Calculations on V_O with 2 added H near the a-HfO2/a-Al2O3 interface (0.1 Å from interface 1 on the amorphous Al2O3 side) with HISS (remark: one site in one model; a metastable level in HSE06; the same calculation in HSE06 missed its lab check) yield a (+1/0) charge transition level above the a-HfO2 VBM of 2.83 eV.
With HISS, we obtain for Ge_Hf point defect close to the interface of amorphous HfO2 on amorphous SiO2 (layer: amorphous HfO2, distance from interface 2: 0.1 Å, bonded atoms: 7 O) (remark: one site in one model; includes a wider rearrangement of the stack; not converged with the cell's size; the same calculation in HSE06 missed its lab check) a (0/-2) charge transition level above the a-HfO2 VBM of 3.70 eV.